Formula  Case  Method  Remark  Result
splitting of the silicon model compound SiF3-SiH(SiH3)2 at the Si-Si bond by HF in water  explicit solvation by 3 further H2O, 1 mol dm⁻³ etchant, associative mechanism as an alternative to the lowest route found  PBE0-D3(BJ)/SMD//B3LYP-D4  this method missed its lab check  activation free energy at 25 °C (largest rise from the reactants or any earlier minimum) 91.1 kJ mol⁻¹
acidic Al–Sb hydrolysis (cluster: Al(OH)2(H2O)-SbH2, model for: AlSb, etchant: aq. H3O⁺)  hydrolytic pathway, 1 M etchant, 3 added explicit waters  r2SCAN-D4/SMD//B3LYP-D4  this method missed its lab check; the metal has fewer neighbors than in many solids, so may react far more easily than its film; the metal may hold too few waters; ωB97M-V's barriers on metals are below measured ones  activation free energy at 25 °C (largest rise from the reactants or any earlier minimum) 33.1 kJ mol⁻¹; log10 of the per-bond transition state theory rate in s⁻¹ at 25 °C in 1 M etchant 7.0
the aqueous cleavage of the Si-O bond of Si(OSiH3)F2-OSiH3 (a cluster model of SiO2) by OH⁻  6 further explicit waters, etchant at 1 mol/L, associative path  ωB97M-V/C-PCM//B3LYP-D4  this method missed its lab check  activation free energy at 25 °C (largest rise from the reactants or any earlier minimum) 70.2 kJ mol⁻¹; log10 of the per-bond transition state theory rate in s⁻¹ at 25 °C in 1 M etchant 0.5
aqueous etch step in which H3PO4 plus H3O⁺ breaks the Si-O bond of Si(OH)F2-OH  associative route in 1 M pre-associated etchant with 3 extra explicit solvent waters  LC-ωPBE-D3(BJ)/SMD//B3LYP-D4  this method missed its lab check  activation free energy at 25 °C (largest rise from the reactants or any earlier minimum) 47.4 kJ mol⁻¹; log₁₀(k_TST/s⁻¹) per bond (25 °C, [preassociated etchant] = 1 M) 4.5
the aqueous oxidation of the Si-B bond of SiH2(OH)-BH3⁻ (a cluster model of boron-doped silicon) by H2O2 with NH3  3 further explicit waters, etchant at 1 mol/L, its parts already together, one-step oxidation  ωB97M-V/SMD//B3LYP-D4  this method missed its lab check  activation free energy at 25 °C (largest rise from the reactants or any earlier minimum) 111.2 kJ mol⁻¹; log₁₀(k_TST/s⁻¹) per bond (25 °C, [preassociated etchant] = 1 M) -6.7
Si-N bond breaking in silicon nitride (modeled by the cluster Si(NH2)(OH)2-N(SiH3)2) by an aqueous etchant of HF plus H3PO4  associative route in 1 M pre-associated etchant with 3 extra explicit solvent waters  LC-ωPBE-D3(BJ)/SMD//B3LYP-D4  this method missed its lab check; probably overstates the barrier, as another protonated group would leave first; ωB97M-V's Si-N barriers are far below those from measured etch rates  activation free energy at 25 °C (largest rise from the reactants or any earlier minimum) 30.8 kJ mol⁻¹; log₁₀(k_TST/s⁻¹) per bond (25 °C, [preassociated etchant] = 1 M) 7.4
the aqueous cleavage of the Ga-N bond of Ga(NH2)2(NH3)-NHGa(NH2)2(NH3) (a cluster model of GaN) by HF2⁻  3 further explicit waters, etchant at 1 mol/L, a path on which the metal first binds the new group  LC-ωPBE-D3(BJ)/SMD//B3LYP-D4  this method missed its lab check; the metal has fewer neighbors than in many solids, so may react far more easily than its film; the metal may hold too few waters; ωB97M-V's barriers on metals are below measured ones; forms with a further bridge, which can be much lower, were left out  activation free energy at 25 °C (largest rise from the reactants or any earlier minimum) 56.1 kJ mol⁻¹; log10 of the per-bond transition state theory rate in s⁻¹ at 25 °C in 1 M etchant 3.0
the aqueous cleavage of the Si-Ge bond of Si(GeH3)3-GeH3 (a cluster model of SiGe) by water (helped by NH3)  3 further explicit waters, etchant at 1 mol/L, associative path  ωB97M-V/C-PCM//B3LYP-D4  this method missed its lab check; ωB97M-V's barriers for Ge and SiGe are far above those from measured etch rates  activation free energy at 25 °C (largest rise from the reactants or any earlier minimum) 89.9 kJ mol⁻¹; log10 of the per-bond transition state theory rate in s⁻¹ at 25 °C in 1 M etchant -3.0
aqueous hydrolysis of the germanium model compound GeH2(GeH3)-GeH3 at the Ge-Ge bond  2 additional explicit water molecules, pure water, direct pathway without an adduct  ωB97M-V/C-PCM//B3LYP-D4  this method missed its lab check; ωB97M-V's barriers for Ge and SiGe are far above those from measured etch rates  activation free energy at 25 °C (largest rise from the reactants or any earlier minimum) 194.2 kJ mol⁻¹; decadic logarithm of the Eyring–Polanyi rate per bond in s⁻¹ at 25 °C in neat water -21.2
aqueous Si(OSiH3)(OH)2-OH + H2F3⁻ reaction (Si–O cleavage, SiO2 cluster model)  associative pathway, 3 additional explicit waters, etchant concentration 1 mol/L  ωB97M-V/C-PCM//B3LYP-D4  this method missed its lab check  activation free energy at 25 °C (largest rise from the reactants or any earlier minimum) 47.8 kJ mol⁻¹; log10 of the per-bond transition state theory rate in s⁻¹ at 25 °C in 1 M etchant 4.4
reaction of the F⁻ ion with SiH(SiH3)2-H (a cluster model of Si) in water that breaks the Si-H bond  6 additional explicit water molecules, 1 M etchant, direct pathway without an adduct, not the lowest path found  r2SCAN-D4/SMD//B3LYP-D4  this method missed its lab check  activation free energy at 25 °C (largest rise from the reactants or any earlier minimum) 110.9 kJ mol⁻¹
aqueous-phase rupture of the Hf–N linkage in Hf(OH)3-NHHf(OH)3, a molecular model of surface-oxidised hafnium nitride, by water alone  neat H₂O, hydrolytic route, 3 added explicit H₂O  ωB97M-V/C-PCM//B3LYP-D4  this method missed its lab check; the metal has fewer neighbors than in many solids, so may react far more easily than its film; the metal may hold too few waters; ωB97M-V's barriers on metals are below measured ones; forms with a further bridge, which can be much lower, were left out  activation free energy at 25 °C (largest rise from the reactants or any earlier minimum) 83.8 kJ mol⁻¹; decadic logarithm of the Eyring–Polanyi rate per bond in s⁻¹ at 25 °C in neat water -1.9
aqueous Si-N scission with the HF/H3O⁺ pair as the etchant (SiF3-NHSi(CH3)3 cluster for SiCN)  3 more waters included explicitly, 1 mol dm⁻³ etchant with its components already associated, proceeds associatively, not by the lowest path found  PBE0-D3(BJ)/SMD//B3LYP-D4  this method missed its lab check; rough, as a constrained structure stands in for a saddle; ωB97M-V's Si-N barriers are far below those from measured etch rates  activation free energy at 25 °C (largest rise from the reactants or any earlier minimum) 80.1 kJ mol⁻¹
aqueous Si-O scission with H3PO4 as the etching species (Si(OH)2F-OSi(OH)3 cluster for SiO2)  explicit solvation by 4 further H2O, 1 mol dm⁻³ etchant, associative mechanism as an alternative to the lowest route found  LC-ωPBE-D3(BJ)/SMD//B3LYP-D4  this method missed its lab check  activation free energy at 25 °C (largest rise from the reactants or any earlier minimum) 61.8 kJ mol⁻¹
the aqueous cleavage of the Ge-Ge bond of Ge(OH)F2-GeH3 (a cluster model of germanium) by F⁻  3 further explicit waters, etchant at 1 mol/L, an alternative to the lowest path found, associative path  ωB97M-V/C-PCM//B3LYP-D4  this method missed its lab check; the vibrations don't confirm a saddle; ωB97M-V's barriers for Ge and SiGe are far above those from measured etch rates  activation free energy at 25 °C (largest rise from the reactants or any earlier minimum) 128.5 kJ mol⁻¹
aqueous Si-Si bond oxidation reaction Si(SiH3)F2-SiH3 + H2O2 (cluster model of silicon)  1 explicit waters beyond the reactants, c(etchant) = 1 mol/L, multistep oxidation  DLPNO-CCSD(T)/CBS//B3LYP-D4 plus ωB97M-V/SMD solvation  this method missed its lab check  activation free energy at 25 °C (largest rise from the reactants or any earlier minimum) 111.4 kJ mol⁻¹; log10 of the per-bond transition state theory rate in s⁻¹ at 25 °C in 1 M etchant -6.7
aqueous Zr-O scission with HCl as the etching species (Zr(OH)F2-OZr(OH)3 cluster for ZrO2)  +3 explicit H2O, 1 M etchant in already associated form, alternative to the lowest route found, entering ligand binds the metal first  r2SCAN-D4/SMD//B3LYP-D4  this method missed its lab check; the metal has fewer neighbors than in many solids, so may react far more easily than its film; the metal may hold too few waters; ωB97M-V's barriers on metals are below measured ones; forms with a further bridge, which can be much lower, were left out  activation free energy at 25 °C (largest rise from the reactants or any earlier minimum) 59.0 kJ mol⁻¹
cleavage of the Si–Ge bond by aqueous F⁻ in the SiF3-Ge(GeH3)3 cluster model of SiGe  associative pathway, 3 additional explicit waters, etchant concentration 1 mol/L  r2SCAN-D4/SMD//B3LYP-D4  this method missed its lab check; rough, as its top isn't a saddle; ωB97M-V's barriers for Ge and SiGe are far above those from measured etch rates  activation free energy at 25 °C (largest rise from the reactants or any earlier minimum) 30.5 kJ mol⁻¹; log10 of the per-bond transition state theory rate in s⁻¹ at 25 °C in 1 M etchant 7.5
water attack on cluster-modeled SiO2 (Si(OSiH3)F2-OSiH3) with Si-O bond rupture in aqueous solution  1 additional explicit water molecule(s), neat water, associative pathway  ωB97M-V/SMD//B3LYP-D4  this method missed its lab check  activation free energy at 25 °C (largest rise from the reactants or any earlier minimum) 71.4 kJ mol⁻¹; decadic logarithm of the Eyring–Polanyi rate per bond in s⁻¹ at 25 °C in neat water 0.3
cleavage by F⁻ ion in water of the Si-O bond linking Si(CH2Cl)(CH3)2 and OSiH3 in a cluster model of a silylated oxide or low-k film  associative pathway, 3 additional explicit waters, etchant concentration 1 mol/L  ωB97M-V/SMD//B3LYP-D4  this method missed its lab check  activation free energy at 25 °C (largest rise from the reactants or any earlier minimum) 80.5 kJ mol⁻¹; log10 of the per-bond transition state theory rate in s⁻¹ at 25 °C in 1 M etchant -1.3; base-10 logarithm of the second-order rate constant per bond in L/(mol·s) from the Eyring equation at 25 °C and infinite dilution -1.3
the aqueous cleavage of the Si-N bond of Si(NH2)2(OH)-N(SiH3)2 (a cluster model of silicon nitride) by H2PO4⁻  3 further explicit waters, etchant at 1 mol/L, associative path  r2SCAN-D4/SMD//B3LYP-D4  this method missed its lab check; ωB97M-V's Si-N barriers are far below those from measured etch rates  activation free energy at 25 °C (largest rise from the reactants or any earlier minimum) 33.5 kJ mol⁻¹; log10 of the per-bond transition state theory rate in s⁻¹ at 25 °C in 1 M etchant 6.9
aqueous cleavage of the Ge-Si bond of Ge(OH)2-Si on an edge of a ten-atom cage cut from silicon and capped with H, as on a (100) face, with Si elsewhere (a cluster model of SiGe) by HF  explicit solvation by 3 further H2O, 1 mol dm⁻³ etchant, associative mechanism as an alternative to the lowest route found  LC-ωPBE-D3(BJ)/SMD//B3LYP-D4  this method missed its lab check; ωB97M-V's barriers for Ge and SiGe are far above those from measured etch rates  activation free energy at 25 °C (largest rise from the reactants or any earlier minimum) 144.6 kJ mol⁻¹
aqueous MoO2(OH)-OMoO2OH + HF2⁻ reaction (Mo–O cleavage, MoO3 cluster model)  explicit solvation by 6 further H2O, 1 mol dm⁻³ etchant, mechanism in which the metal first coordinates the new ligand  ωB97M-V/SMD//B3LYP-D4  this method missed its lab check; the metal has fewer neighbors than in many solids, so may react far more easily than its film; the metal may hold too few waters; ωB97M-V's barriers on metals are below measured ones; forms with a further bridge, which can be much lower, were left out  activation free energy at 25 °C (largest rise from the reactants or any earlier minimum) 29.6 kJ mol⁻¹; log10 of the per-bond transition state theory rate in s⁻¹ at 25 °C in 1 M etchant 7.6
Ge-Ge bond oxidation of Ge(OH)3-GeH3 (germanium cluster model) by peracetic acid with HF in aqueous solution  explicit solvation +3 H2O, 1 M etchant, components pre-bound, alternative to the lowest path located, stepwise oxidation  PBE0-D3(BJ)/SMD//B3LYP-D4  this method missed its lab check; ωB97M-V's barriers for Ge and SiGe are far above those from measured etch rates  activation free energy at 25 °C (largest rise from the reactants or any earlier minimum) 86.7 kJ mol⁻¹